Calculated properties

HSE06//r²SCAN+rVV10 gives GaN(10-10) with 4.1 × 10¹⁴ NH<sub>2</sub> cm⁻² replaced by Br, starting from one NH<sub>2</sub> per top Ga and one H per top N (simulation cell with a 0.99 nm² cross-section parallel to the surface) a shift of the vacuum level from the unmodified surface (against the potential deep in the slab) of 0.83 eV.
ωB97M-V/SMD//B3LYP-D4 gives the second transition state of HF<sub>2</sub>⁻-induced Si-N bond cleavage, with NH<sub>4</sub>⁺ present, in the SiCN cluster model Si(CH<sub>2</sub>SiH<sub>3</sub>)(OH)<sub>2</sub>-NHSiH<sub>3</sub> in aqueous solution (3 further explicit waters, etchant at 1 mol/L, its parts already together, associative path; at this point: Si-N breaks) a Si-N Wiberg bond order (bond to the leaving group) of 0.19, an intrinsic atomic orbital charge on the central Si of 1.83 e and an intrinsic atomic orbital charge on the leaving N of -0.98 e.
RPBE predicts that a Si dangling bond with three Si back-bonds in the near-interface region of Si(001) covered by HfSiO<sub>4</sub> (0.5 Å into the Si from interface 2, the lower (001) face of Si against HfSiO4, total charge 0, reaction: Si-H + H2O → Si-OH + H2) (remark: one path at one site in one model; not checked against measurements) has a forward barrier of 1.16 eV, a reverse barrier of 1.68 eV and a reaction energy (final less initial state) of -0.52 eV.
r²SCAN predicts that an O vacancy near the interface of Hf<sub>0.5</sub>Zr<sub>0.5</sub>O<sub>2</sub> on SiO<sub>2</sub> on Si(001) (2.7 Å into the amorphous Hf0.5Zr0.5O2 from interface 2, the first interface of SiO2 with Hf0.5Zr0.5O2, at a site bonded to 1 Hf + 2 Zr) (remark: one site in one model; a metastable level in HSE06; the same calculation in HSE06 missed its lab check) has a transition level above valence band of Si (+1/0) of 0.60 eV.